Computed values

Mg3Zn3GeO8 (#12) | HSE06 (remark: doubtful: it includes the strain energy of another functional's geometry) | alloy formation enthalpy from the Fm-3m parent compounds Mg6GeO8 and Zn6GeO8 -2.332 meV/atom